Task: estimate the DFT-r2SCAN result for the (110) face of chalcopyrite CuBS2 (top layer S, then CuB, from the bulk band edges).
Answer: EA 3.4 eV

Task: estimate the DFT-r2SCAN result for the (010) face of Sr4AlTaO8 [Cmmm] (top layer Sr2O2, then AlTaO4).
Answer: E_surf 0.8 J m-2

Task: estimate the r²SCAN with HSE06 band edges result for a Mg_Li center in Li7TaO6 [R3] (3a site at (0, 0, 0)) (remark: further charges may be stable).
Answer: photoluminescence linewidth at 300 K for recombination of a valence-band hole with the defect in charge state 0 0.76 eV

Task: estimate the r²SCAN with HSE06 band edges result for F on O's site in CaO2 [C2/c].
Answer: zero-phonon line for electron capture in charge state 0 3.46 eV, lattice relaxation energy for electron capture by the 0 charge state 1.35 eV, average vibrational quantum for electron capture by a centre of charge 0 49 meV, S (Huang–Rhys, lower bound) for e⁻ capture at q = 0 27.6, classical barrier for nonradiative electron capture in the 0 charge state 0.83 eV and luminescence peak if a centre of charge 0 captures an electron radiatively 2.11 eV

Task: estimate the r²SCAN with HSE06 band edges result for interstitial O in In3GaO6 [Ia-3].
Answer: unpaired electron count at charge +1 1, unpaired electron count at charge 0 0.00 and unpaired electron count at charge -2 0.00

Q: What does DFT-HSE06 give for the Si_Y–Va_Y pair in bixbyite yttrium sesquioxide?
A: The metastable (1-/2-) charge transition level above the VBM is 1.59 eV, the metastable (1-/2-) charge transition level below the CBM is 4.07 eV, the metastable (2-/3-) charge transition level above the VBM is 5.55 eV and the metastable (2-/3-) charge transition level below the CBM is 0.10 eV.

Task: estimate the r²SCAN+rVV10 with HSE06 band edges result for a Va_Ag center in silver tetrachloroaurate (AgAuCl4) [C2/c] (remark: further charges may be stable).
Answer: zero-phonon line for electron capture in charge state 0 0.91 eV, lattice relaxation energy for electron capture by the 0 charge state 0.33 eV, average vibrational quantum for electron capture by a centre of charge 0 23 meV, S (Huang–Rhys, lower bound) for e⁻ capture at q = 0 14.6, classical barrier for nonradiative electron capture in the 0 charge state 0.25 eV and luminescence peak if a centre of charge 0 captures an electron radiatively 0.57 eV

Task: estimate the r²SCAN+rVV10 result for a dilute Fe solute in Y2C electride [R-3m] (remark: it replaces Y; with a chemical potential of -0.33 eV for the replaced atom).
Answer: solution energy relative to the elemental solute 1.82 eV

Q: What does DD-RSH-CAM give for a H_i center in BiSiTe3 [R-3]?
A: The (1+/1-) charge transition level above the VBM is 0.48 eV and the (1+/1-) charge transition level below the CBM is 0.75 eV.

Task: estimate the r²SCAN+rVV10 with HSE06 band edges result for an O_P center in Ba2In5P5 [Pnma] (4c site (0.38, 0.25, 0.51), most favorable growth conditions for this defect).
Answer: defect formation energy of the +1 charge state for E_F at the valence band edge 2.05 eV, defect formation energy of the 0 charge state for E_F at the valence band edge 2.60 eV and defect formation energy of the -1 charge state for E_F at the valence band edge 2.81 eV

Q: What does r²SCAN+rVV10 give for a neutral Nb vacancy in Nb2PS10 [P21212] (site 4c at 0.21 0.75 0.43, Nb-rich)?
A: The E_form is 5.8 eV.

Q: What does DFT-r2SCAN give for a Va_Ba[0] center in cubic perovskite barium lithium fluoride (barium chemical potential at its upper limit)?
A: The ΔE_f without atomic relaxation is 14.85 eV.

Q: What does DFT-r2SCAN give for the (110) face of Ca5Ga3 [I4/mcm] (top layer half a plane of Ca2Ga2, then 2 Ca)?
A: The mean tensile surface stress (τ_11 + τ_22)/2 is 0.1 N/m.

Task: estimate the r²SCAN+U result for the (110) face of manganese(II) tetraborate (MnB4O7) [Cmcm] (top layer B, then O).
Answer: local moment on the manganese atoms nearest the surface 4.19 Bohr magnetons

Q: What does r²SCAN with HSE06 band edges give for C on N's site in MgGeN2 [Cm] (site 2a at 0.2 0 0.09)?
A: The zero-phonon line for electron capture in charge state 0 is 1.53 eV, the lattice relaxation energy for electron capture by the 0 charge state is 0.62 eV, the average vibrational quantum for electron capture by a centre of charge 0 is 65 meV, the S (Huang–Rhys, lower bound) for e⁻ capture at q = 0 is 9.7, the classical barrier for nonradiative electron capture in the 0 charge state is 0.33 eV and the luminescence peak if a centre of charge 0 captures an electron radiatively is 0.90 eV.

Task: estimate the DFT-r2SCAN result for As on Si's site next to C on Si's site in zinc-blende SiGe [F-43m] (an ordered alloy) (remark: As_Si–C_Si(+1) can rearrange into a lower defect).
Answer: relative energy of the most stable configuration found at 5.55 Å separation (q = +1, closest pair set to zero) 0.03 eV

Task: estimate the PBE0 result for the Ca_Al–H_i pair in α-aluminum(III) oxide.
Answer: (2+/1+) charge transition level above the VBM 0.61 eV, (1+/0) charge transition level above the VBM 1.08 eV and (0/2-) charge transition level above the VBM 6.35 eV

Q: What does r²SCAN+rVV10 give for VWTe4 [Cm]?
A: The interlayer spacing in the crystal is 6.72 Å and the minimum interlayer atom–atom distance is 3.75 Å.

Q: What does DFT-r2SCAN give for a dilute Nb solute in TiCuGe [Pnma] (remark: it replaces Ti)?
A: The dissolution energy at saturation is 0.11 eV and the volume change of the host lattice is 0.9 Å³ per solute atom.

Q: What does DFT-r2SCAN give for the (10-10) face of NiAs-type titanium(II) selenide [P63/mmc] (top layer Se, then 2 Ti)?
A: The Δz of surface Se (positive away from the slab center) is 0.06 Å.

Task: estimate the r²SCAN+U result for a random alloy of V1.75Ga0.25O3 [C2/c].
Answer: average magnitude of the local V spin moment (atomic spheres) 1.47 Bohr magnetons

Q: What does DFT-HSE06 give for interstitial H in BaInGaF6 [P3m1]?
A: The (1+/1-) charge transition level above the VBM is 2.36 eV and the (1+/1-) charge transition level below the CBM is 2.45 eV.

Task: estimate the DFT-HSE06 result for the random-alloy phase of W0.125Mo0.875O3 [P21/c].
Answer: calculated band gap including spin-orbit coupling 2.78 eV, calculated band gap bowing parameter 0.32 eV and SOC-corrected bandgap bowing parameter 0.47 eV

Task: estimate the DFT-HSE06 result for Zn on Ga's site next to a vacancy of Ga in zinc-blende GaP [F-43m] (remark: Zn_Ga–v_Ga(-1) can rearrange into a lower defect; the host may rearrange around Zn_Ga–v_Ga(-1); Zn_Ga–v_Ga can rearrange into a lower defect).
Answer: spin magnetic moment in the -1 charge state 1 Bohr magnetons

Task: estimate the DFT-r2SCAN result for the (110) face of elemental manganese (Mn) [P4132] (top layer half a plane of Mn, then Mn).
Answer: Δz of surface Mn (positive away from the slab center) 0.04 Å

Q: What does DFT-HSE06 give for the (10-17) face of MnHfO3 [R-3] (top layer O, then Mn, O and HfO, from the bulk band edges)?
A: The EA is 1.7 eV.

Q: What does r²SCAN with HSE06 band edges give for Mg on In's site in CaIn2S4 [Cccm] (remark: further charges may be stable)?
A: The free-to-bound emission linewidth at 300 K (electron capture in charge state 0) is 0.50 eV.

Task: estimate the DFT-HSE06 result for the Va_Zr–H_i pair in hafnium zirconate (HfZrO4) [Pc] (chemically ordered alloy) (remark: the host may rearrange around v_Zr–H_i(+2); a lower state of v_Zr–H_i(+2) may be missing).
Answer: spin magnetic moment in the +2 charge state 1 Bohr magnetons

Task: estimate the DFT-r2SCAN result for the (021) face of Sr4RhTaO8 [Cmmm] (top layer half a plane of Rh, then O).
Answer: calculated band gap at the surface 0.00 eV

Task: estimate the DFT-HSE06 result for the (011) face of open-framework elemental silicon (Si24) (top layer Si, then Si and Si, from the bulk band edges).
Answer: ionization potential 4.9 eV
As measured, Si (Fd-3m) has an ionisation energy of 5.1 eV (sum of gap and electron affinity).

Task: estimate the DFT-r2SCAN result for the (110) face of LaNiSb [F-43m] (top layer LaNiSb, then LaNiSb, from the bulk band edges).
Answer: EA 2.8 eV

Q: What does r²SCAN with HSE06 band edges give for a H_i center in barium metaantimonate (BaSb2O6) [P-31m] (remark: further charges may be stable)?
A: The unpaired electron count at charge +1 is 0.00 and the unpaired electron count at charge 0 is 1.